First-principles data

Calculations on a gain peak (mostly the bend of OH bonded to Hf and Si) in the infrared difference spectrum (after less before, reacting groups only, field normal to the surface, 20 cm-1 line width) of the step O-HfCl3* + H2 → O-HfHCl2* + HCl (earlier: HfCl4 binds at O-H and loses Cl as HCl) on α-cristobalite SiO2(101) with 4.9 single silanols per nm² (1.6 nm² cell) with r²SCAN+rVV10 (remark: such values missed their lab check in r2SCAN+rVV10; the product may have lower forms) yield a harmonic normal-mode frequency of 1103 cm⁻¹. With r²SCAN+rVV10, we obtain for the band of the symmetric C-H stretch of CH2 bonded to C and Zn (one mode per cell) at the reacting site after the step ZnEt2 → ZnEt* + Et* on adsorbate-free Mo(110) (cell covering 1.1 square nanometres) (remark: such values missed their lab check in r2SCAN+rVV10; the product may have lower forms) a harmonic normal-mode frequency of 2996 cm⁻¹, an anharmonic wavenumber ν̃_anh (Morse approximation) of 2863 cm⁻¹ and a harmonic freq. (deuterated, H → D) of 2176 cm⁻¹.